DFT (r2SCAN) gives the orthorhombic CdSiAsP (001) surface (space group I2<sub>1</sub>2<sub>1</sub>2<sub>1</sub>) (half a plane of As termination above CdSi) a perpendicular relaxation of the outermost arsenic atoms away from the slab's central plane of 0.14 Å.
r2SCAN+rVV10 with HSE06 band edges gives C on F's site in Sc2CF2 (space group P-3m1) (remark: further charges may be stable) a ZPL energy for electron capture by the +2 charge state of 0.95 eV, a relaxation energy for electron capture in charge state +2 of 0.42 eV, an average vibrational quantum for electron capture by a centre of charge +2 of 54 meV, a lower bound to the Huang-Rhys S factor for electron capture at a centre in charge state +2 of 7.7, a classical ΔE<sub>b</sub> for nonradiative electron capture at charge +2 of 0.17 eV and a vertical emission energy for radiative electron capture by the +2 state of 0.54 eV.
r2SCAN with HSE06 band edges gives an interstitial hydrogen atom (H<sub>i</sub>) in monoclinic silver zinc phosphate (AgZnPO<sub>4</sub>) (space group P2<sub>1</sub>/c) a (-1/+1) charge transition level above the VBM of 2.68 eV and a (-1/+1) charge transition level below the CBM of 0.91 eV.
DFT (r2SCAN) gives the tetragonal VW<sub>2</sub>Mo<sub>5</sub> (101) surface (space group I4/mmm) (VWMo<sub>2</sub> termination above WMo<sub>3</sub>) a work function of 4.64 eV.
DFT (r2SCAN) predicts that the hexagonal LaNiIn (0001) surface (space group P-62m) (La<sub>3</sub>Ni termination above Ni<sub>2</sub>In<sub>3</sub>) has a work function of 2.63 eV.
r2SCAN+rVV10 gives the (100) surface of SrLaAuTe2S (space group Cmcm) (ending in SrLaAuTe2S over SrLaAuTe2S, from the bulk band edges) an electron affinity of 3.38 eV.
r2SCAN+rVV10 with HSE06 band edges predicts that oxygen-site nitrogen (N<sub>O</sub>) in monoclinic antimony(III) phosphate (SbPO<sub>4</sub>) (space group P2<sub>1</sub>/m) (site 2e at 0.83 0.25 0.33) has a number of unpaired electrons in the +1 charge state of 0.00, a number of unpaired electrons in the 0 charge state of 1 and a number of unpaired electrons in the -1 charge state of 0.00.
r2SCAN+U predicts that the (10-10) surface of Ba3CoSb2O9 (space group P63/mmc) (ending in half a plane of Ba2Co2 over O, from the bulk band edges) has an ionization energy of 4.42 eV.
r2SCAN+rVV10 with HSE06 band edges predicts that a beryllium monovacancy (V<sub>Be</sub>) in cubic Cd<sub>3</sub>BeTe<sub>4</sub> (space group P-43m) (in the growth that favours it most) (remark: further charges may be stable) has a defect formation energy of the +4 charge state for E<sub>F</sub> at the valence band edge of 2.49 eV, a defect formation energy of the +3 charge state for E<sub>F</sub> at the valence band edge of 1.86 eV, a defect formation energy of the +2 charge state for E<sub>F</sub> at the valence band edge of 1.65 eV, a defect formation energy of the +1 charge state for E<sub>F</sub> at the valence band edge of 2.06 eV, a defect formation energy of the 0 charge state for E<sub>F</sub> at the valence band edge of 1.87 eV and a defect formation energy of the -1 charge state for E<sub>F</sub> at the valence band edge of 1.92 eV.
r2SCAN+rVV10 gives a disordered solid solution of Bi<sub>1.722</sub>Au<sub>0.278</sub>Se<sub>3</sub> (space group R-3m) (remark: Its Au was calculated without spin, though such an ion may have a moment. In our three tests the state with spin was the lower, so these values may be a wrong state's) a formation energy of -0.33 eV/atom.
DFT (r2SCAN) gives a substitutional aluminum atom complexed with a substitutional aluminum atom (Al<sub>C</sub>–Al<sub>C</sub>) in diamond (carbon) an E(d = 2.52 Å) − E(nearest pair) for q = -2 (lowest found) of -3.20 eV, an E(d = 2.95 Å) − E(nearest pair) for q = -2 (lowest found) of -3.38 eV and an E(d = 3.56 Å) − E(nearest pair) for q = -2 (lowest found) of -3.16 eV.
DFT (r2SCAN) predicts that the (0001) surface of Ba9Sn3N2 (space group P-3m1) (ending in Sn over 3 Ba) has a perpendicular relaxation of the outermost tin atoms away from the slab's central plane of -0.30 Å.
DFT (r2SCAN) predicts that a vacancy of Ge next to interstitial O in zinc-blende SiGe (space group F-43m) (an ordered alloy) (remark: the host may rearrange around v_Ge–O_i(-1); v_Ge–O_i can rearrange into a lower defect) has a (-1/0) charge transition level above the VBM of 0.41 eV.
r2SCAN+rVV10 predicts that monoclinic TiTeSe (space group P2<sub>1</sub>/m) has a monolayer WF of 5.13 eV, a layer thickness between outermost atomic planes of 3.49 Å, a stacking period per layer in the parent crystal of 6.51 Å and a closest atomic contact between neighboring layers of 3.79 Å.
DFT (r2SCAN) predicts that NaCl-type neptunium phosphide has a formation energy of -1.49 eV/atom.
r2SCAN with HSE06 band edges predicts that a calcium monovacancy (V<sub>Ca</sub>) in orthorhombic Ca<sub>5</sub>Ga<sub>2</sub>As<sub>6</sub> (space group Pbam) (site 4g at 0.17 0.51 0, in the growth that favours it most) (remark: further charges may be stable) has a defect formation energy of the -2 charge state for E<sub>F</sub> at the valence band edge of 1.82 eV.
DFT (r2SCAN) gives the (010) surface of Ba2TiO4 (space group P21/c) (ending in half a plane of Ba2O2 over Ba, 2 O, Ti, O, O, Ti, 2 O, Ba and Ba2O2) an E<sub>surf</sub> of 0.67 J/m².
hybrid DFT (HSE06) gives zirconium-site gallium complexed with zirconium-site yttrium (Ga<sub>Zr</sub>–Y<sub>Zr</sub>) in monoclinic zirconium oxide a metastable (-2/-1) charge transition level above the VBM of 1.13 eV and a metastable (-2/-1) charge transition level below the CBM of 4.08 eV.
r2SCAN+rVV10 predicts that the monoclinic ordered Mg<sub>0.5</sub>Cd<sub>0.5</sub>Te (11-3) surface (space group Cm) (MgCdTe<sub>2</sub> termination above MgCdTe<sub>2</sub>, from the bulk band edges) has an ionization energy of 5.84 eV.
r2SCAN+U+rVV10 gives the triclinic MnSb<sub>2</sub>F<sub>12</sub> (011) surface (space group P-1) (F termination above F and F) a direction-averaged surface stress (tensile positive) of 0.3 N/m.
DFT (r2SCAN) gives HfTi2C2 (space group R-3m) a nearest-neighbour Ti–C distance of 2.11 Å and a nearest-neighbour Hf–C distance of 2.31 Å.
r2SCAN with HSE06 band edges predicts that an oxygen monovacancy (V<sub>O</sub>) in rhombohedral AgCu<sub>3</sub>O<sub>2</sub> (space group R-3m) (in the growth that favours it most) (remark: further charges may be stable) has an E<sub>form</sub> (E<sub>F</sub> at midgap) of 0.77 eV.
DFT (r2SCAN) predicts that the orthorhombic Sc<sub>4</sub>BiS<sub>2</sub> (100) surface (space group Cmcm) (Sc<sub>4</sub>BiS<sub>2</sub> termination above Sc<sub>4</sub>BiS<sub>2</sub>) has a direction-averaged surface stress (tensile positive) of 0.3 N/m.
hybrid DFT (HSE06) predicts that the (100) surface of cubic BaSnO3 (space group Pm-3m) (ending in SnO2 over BaO, from the bulk band edges) has an ionization energy of 6.59 eV. Experimentally, BaSnO3 (Pm-3m) has an ionisation energy of 7.01 eV.